Simulation summary

transition-state theory on rev-vdW-DF2//r2SCAN+rVV10 predicts that the reaction O-Co(MeCp)* + H2O → O-Co(OH)* + MeCpH (co-reactant's ligand exchange; following O-H* + Co(MeCp)2 → O-Co(MeCp)* + MeCpH; the grafted Co is bonded to one O and one OH of the surface) on α-cristobalite SiO2(101) terminated by 4.9 non-geminal single silanol groups per nm² (periodic surface cell, 1.63 nm²) (remark: r2SCAN+rVV10 missed its lab check on barriers; a higher saddle may lie on the way; a spin crossing wasn't calculated; the products lie above the transition state; the reference surface relaxed to a lower form) has a common logarithm of the barrier-crossing frequency per free site, in s⁻¹, from the gas at 1 Torr and 300 °C of -1.0, a common logarithm of the barrier-crossing frequency per free site, in s⁻¹, from the gas at 1 Torr and 400 °C of -0.6, a common logarithm of the rate constant in s⁻¹ for the adsorbed reactant to cross the barrier at 100 °C of -6.8, a common logarithm of the rate constant in s⁻¹ for the adsorbed reactant to cross the barrier at 200 °C of -2.6, a common logarithm of the rate constant in s⁻¹ for the adsorbed reactant to cross the barrier at 300 °C of 0.1 and a common logarithm of the rate constant in s⁻¹ for the adsorbed reactant to cross the barrier at 400 °C of 2.0.